Calculated properties

Task: estimate the r2SCAN with independent particles and vdW-DF3-opt2's gap result for PtSnS [R3, No. 146].
Answer: ε_∞ (IPA) 18.83 and spread in the absorption edge across light polarizations 0.00 eV